DFT results

DFT-r2SCAN gives Se substituting for Bi in rhombohedral BiAlO3 [R3c] (1 in 8) a computed widest band gap in the vicinity of the Fermi level of 2.404 eV and a computed energy gap between occupied and unoccupied states of 0.000 eV. DFT-HSE06 predicts that a germanium atom occupying an aluminum lattice site (site 2 of 3) in CoAl5 [#164] (1 in 20) (remark: doubtful: it includes the strain energy of another functional's geometry) has a substitution energy of 0.58 eV. DFT-PBEsol predicts that NbAu4Ag [#123] has an atomic volume of 16.9 Å3/atom. vdW-DF3-opt1 gives HfRuCoAl [#44] an atomic volume of 14.1 Å3/atom. HISS gives a (010) film of MnB4 (about 11 Å thick, with C for the outermost B) (remark: doubtful) an electron work function of 5.86 eV. DFT (LDA) gives a neutral lanthanum vacancy in CaLa6Te8 [#139] (30-atom cell, from the pure elements) (remark: doubtful: it includes the strain energy of another functional's geometry) an E_form of 2.70 eV. rev-vdW-DF2 gives WMoS2Te2 [#6] a bulk modulus B0 of 52 GPa. DFT-r2SCAN gives an arsenic atom occupying a tin lattice site in SrIr2SnSb [#129] (12.5% As) a DOS within ~0.4 eV of EF of 0.540 states/eV per atom.